Cd2 Hg4 Mg2 Se5 Te3 (I4mm, #107); PBEsol (remark: doubtful: the cell and its end members may not have kept one structure); energy of mixing ΔE_mix (reference states: MgCdHg2Te4 and MgCdHg2Se4, both in space group P4mm): 41.50 meV per atom